Computed values

B2Ni5O10Zr (Pnma) was studied in r²SCANh, where its calculated electronic band gap Eg with SOC included equals 3.86 eV, its density ρ equals 5.41 g/cm³ and its decomposition energy (negative if stable) equals 2 meV/atom.